A neutral Ba self-interstitial in Ga7CuBa2 (P4mm) (30-atom cell) was studied in DFT-r2SCAN, where its D(E) averaged from about 0.4 eV below to about 0.4 eV above E_F equals 0.316 states/eV per atom.
Within TASK, PtY8Se3S4 (R-3m) is found to have a D(E) averaged from about 0.4 eV below to about 0.4 eV above E_F of 0.401 states/eV per atom.
A Bi atom occupying a Sb lattice site in ordered AlAs0.5Sb0.5 (R-3m) (1 in 13) was studied in AM05, where its D(E) averaged from about 0.4 eV below to about 0.4 eV above E_F equals 0.362 states/eV per atom.
Within N12, a neutral vacant Bi site (12-fold site) in Bi3La7N2 (I4/mmm) (24-atom cell) is found to have a D(E) averaged from about 0.4 eV below to about 0.4 eV above E_F of 1.202 states/eV per atom.
Within MS0, a Ni atom occupying a Pd lattice site in PdTi6Sb (Pm-3) (1 in 4) is found to have a D(E) averaged from about 0.4 eV below to about 0.4 eV above E_F of 1.059 states/eV per atom.
A neutral vacant In site in InCo4Mn (F-43m) (24-atom cell) was studied in DFT-r2SCAN, where its D(E) averaged from about 0.4 eV below to about 0.4 eV above E_F equals 0.824 states/eV per atom, its spin polarisation near the Fermi level equals -58.80 % and its maximum local spin moment equals 3.877 Bohr magnetons.
A neutral vacant Co site (site 2 of 2) in In2Co3O8 (C2/m) (26-atom cell) was studied in DFT-HSE06, where its D(E) averaged from about 0.4 eV below to about 0.4 eV above E_F equals 0.005 states/eV per atom, its net spin magnetic moment per cell equals 5 Bohr magnetons and its maximum local spin moment equals 0.931 Bohr magnetons.
Within DFT-PBEsol, Y4As2PSb (Cmmm) is found to have a D(E) averaged from about 0.4 eV below to about 0.4 eV above E_F of 0.155 states/eV per atom and an enthalpy of mixing ΔH_mix from the Cmmm end members Y4As3Sb and Y4P3Sb of -8.794 meV per atom.
A Te atom occupying a P lattice site in Fe4MnB2P (Fmmm) (1 in 4) was studied in DFT-HSE06, where its D(E) averaged from about 0.4 eV below to about 0.4 eV above E_F equals 0.272 states/eV per atom, its spin polarisation near the Fermi level equals -20.76 %, its net spin magnetic moment per cell equals 48.81 Bohr magnetons and its maximum local spin moment equals 3.106 Bohr magnetons.
Within SCAN+rVV10, a Si atom occupying a Ga lattice site in Sn6GaBa2 (Fm-3m) (1 in 4) is found to have a D(E) averaged from about 0.4 eV below to about 0.4 eV above E_F of 0.496 states/eV per atom.
A Sn atom occupying a Si lattice site in Mo4W2C5Si (P3m1) (1 in 4) was studied in DFT-PBEsol, where its D(E) averaged from about 0.4 eV below to about 0.4 eV above E_F equals 0.404 states/eV per atom.
A neutral Al-on-Pt antisite in Al2PtRh (Cmmm) (32-atom cell) was studied in DFT-PBEsol, where its D(E) averaged from about 0.4 eV below to about 0.4 eV above E_F equals 0.329 states/eV per atom.
An Al atom occupying a Sn lattice site in Sn2Pd9Hf (P4/mmm) (1 in 4) was studied in HISS, where its D(E) averaged from about 0.4 eV below to about 0.4 eV above E_F equals 0.149 states/eV per atom.
A neutral Co-on-Si antisite in Al3CoY3Si2 (P31m) (27-atom cell) was studied in SCAN, where its D(E) averaged from about 0.4 eV below to about 0.4 eV above E_F equals 0.396 states/eV per atom.
RuV8 (I4/mmm) was studied in r2SCAN+rVV10, where its D(E) averaged from about 0.4 eV below to about 0.4 eV above E_F equals 1.176 states/eV per atom.
A Pt atom occupying a Cu lattice site (6-fold site) in Cu7LaO12 (Im-3) (1 in 14) was studied in optB88-vdW, where its D(E) averaged from about 0.4 eV below to about 0.4 eV above E_F equals 0.495 states/eV per atom.
Zn5Pd (Amm2) was studied in DFT-HSE06, where its D(E) averaged from about 0.4 eV below to about 0.4 eV above E_F equals 0.227 states/eV per atom.
Within HSE03, neutral C in an interstitial position in Bi2ZnSr (I4/mmm) (32-atom cell) is found to have a D(E) averaged from about 0.4 eV below to about 0.4 eV above E_F of 0.205 states/eV per atom.
Within DFT-r2SCAN, Heusler GaFe2Ti (remark: doubtful) is found to have a D(E) averaged from about 0.4 eV below to about 0.4 eV above E_F of 0.972 states/eV per atom and a spin polarisation near the Fermi level of -42.56 %.
Ir4WTa3 (Pmmm) was studied in TM, where its D(E) averaged from about 0.4 eV below to about 0.4 eV above E_F equals 0.634 states/eV per atom.
Within DFT-HSE06, a neutral La-on-Ba antisite in La2BaSe3 (P-3m1) (24-atom cell) is found to have a D(E) averaged from about 0.4 eV below to about 0.4 eV above E_F of 0.418 states/eV per atom.
A Ga atom occupying a Zn lattice site (site 3 of 3) in Zn3PdSr4 (Pmm2) (1 in 12) was studied in DFT-r2SCAN, where its D(E) averaged from about 0.4 eV below to about 0.4 eV above E_F equals 0.658 states/eV per atom.
Heusler ScPd2Sn (Fm-3m) was studied in DFT (LDA), where its D(E) averaged from about 0.4 eV below to about 0.4 eV above E_F equals 0.489 states/eV per atom.
An As atom occupying a P lattice site (4-fold site) in Cu4LaP3 (P4/mmm) (1 in 12) was studied in DFT-r2SCAN, where its D(E) averaged from about 0.4 eV below to about 0.4 eV above E_F equals 0.345 states/eV per atom.
Within optPBE-vdW, Cu2YO4 (I41/a) is found to have a D(E) averaged from about 0.4 eV below to about 0.4 eV above E_F of 0.386 states/eV per atom, a spin polarisation near the Fermi level of 25.92 % and a maximum local spin moment of 0.241 Bohr magnetons.
BiSnCuTe3 (P21/m) was studied in DFT-HSE06, where its D(E) averaged from about 0.4 eV below to about 0.4 eV above E_F equals 0.158 states/eV per atom.
Within DFT-HSE06, a Zn atom occupying a Mn lattice site in Au2Mn (Pnma) (1 in 8) is found to have a D(E) averaged from about 0.4 eV below to about 0.4 eV above E_F of 0.288 states/eV per atom, a spin polarisation near the Fermi level of -2.51 %, a net spin magnetic moment per cell of 4.458 Bohr magnetons and a maximum local spin moment of 4.502 Bohr magnetons.
A neutral In vacancy in V6MnIn (Pm-3) (32-atom cell) was studied in DFT-r2SCAN, where its D(E) averaged from about 0.4 eV below to about 0.4 eV above E_F equals 1.143 states/eV per atom.
Within DFT-PBEsol, a Ga atom occupying a Sn lattice site in SnAg6Sb (P4/mmm) (1 in 4) is found to have a D(E) averaged from about 0.4 eV below to about 0.4 eV above E_F of 0.289 states/eV per atom.
Within DFT (LDA), a neutral Ag-on-P antisite (3-fold site) in Zn2Ag2Ca3P4 (P-3m1) (33-atom cell) is found to have a D(E) averaged from about 0.4 eV below to about 0.4 eV above E_F of 0.236 states/eV per atom.
Within rMS-RPBEl, a neutral vacant B site (7-fold site) in VB3 (C2/m) (24-atom cell) is found to have a D(E) averaged from about 0.4 eV below to about 0.4 eV above E_F of 0.277 states/eV per atom.
Within MS-PBEl, a neutral vacant Pd site (site 3 of 3) in SnPd5 (Cmmm) (36-atom cell) is found to have a D(E) averaged from about 0.4 eV below to about 0.4 eV above E_F of 0.746 states/eV per atom.